Computed values

Ba4PI5 [C2/m] | HSE12s | calculated minimum direct band gap: 2.420 eV
(100)-oriented TlLu2F7 surface [Cmmm], 10.3 Å thick film | HISS | calculated minimum direct band gap: 7.097 eV
BSe [R-3m], atomically thin sheet, 4-layer slab | r²SCAN+rVV10 | calculated minimum direct band gap: 3.060 eV
(010)-oriented RbSbF3Br surface [P-1], 13.6 Å thick film | HSE06 hybrid DFT | calculated minimum direct band gap: 4.945 eV
(110)-oriented HgCu2GeS2Te2 surface [Fmm2], 11.6 Å thick film | HSE06 hybrid DFT | calculated minimum direct band gap: 1.389 eV
PdAg2O2 [Immm] | LAK | calculated minimum direct band gap: 1.313 eV
(110)-oriented Pb6S5Te surface [P2/m], 11.0 Å thick film | HSE06 hybrid DFT | calculated minimum direct band gap: 1.345 eV
(10-10)-oriented ZnCd5S2Se4 surface [P31m], 18.9 Å thick film | r2SCAN meta-GGA | calculated minimum direct band gap: 1.678 eV
Hg2Zn3S4Se [Cm], (010) surface, 3.9 Å film | r²SCAN+D4 | calculated minimum direct band gap: 2.301 eV
(100)-oriented Ruddlesden-Popper TiSr2O4 surface [I4/mmm], 5.8 Å thick film | HISS | calculated minimum direct band gap: 4.188 eV
(001)-oriented pyrite-type GeN2 surface, 11.7 Å thick film | HSE06 hybrid DFT | calculated minimum direct band gap: 2.929 eV
BeNaP [P4/nmm] | HSE06 hybrid DFT | calculated minimum direct band gap: 2.278 eV